Computed values

formula, method, remark, reaction enthalpy at 298 K [kJ/mol], reaction entropy at 298 K and 1 bar [J/(mol K)]
gas-phase reaction ZnCl(NEt2) → ZnHCl + EtN=CHMe, PBE0-D3(BJ), not checked against measurements, 90.5, 163